When F6IRb [R-3m, No. 166] is calculated with r2SCAN meta-GGA (remark: doubtful), the electron effective mass is 4.18 mₑ.
When ordered CdI1.5Cl1.5 [C2, No. 5] is calculated with HSE06 hybrid DFT, the bulk modulus is 3 GPa.